Calculated properties

With HSE, we obtain for ordered Cs2ZnSn0.5Si0.5 (Amm2, #38) (remark: without LO-TO splitting) a maximum zone-center phonon frequency (no LO-TO splitting) of 323 1/cm.

With r²SCAN, we obtain for CsRbNaAlH6 (F-43m, #216) (+1% biaxial strain in the (001) plane) (remark: without LO-TO splitting) a maximum zone-center phonon frequency (no LO-TO splitting) of 1459 1/cm.